Simulation summary

C15 Al₂Sr by DFT-r2SCAN → volumetric mass density 3.33 g/cm^3, energy relative to the most stable decomposition products 16 meV per atom, atomisation energy per atom 3.28 eV/atom, density of states at the Fermi level 0.44 per eV per atom [expt.: Al2Sr (orthorhombic, Imma): density 3.12 g/cm³]
CsZr12Bi8N8 (R-3m) by DFT-r2SCAN → volumetric mass density 7.66 g/cm^3, energy relative to the most stable decomposition products 64 meV per atom, atomisation energy per atom 5.52 eV/atom, density of states at the Fermi level 0.34 per eV per atom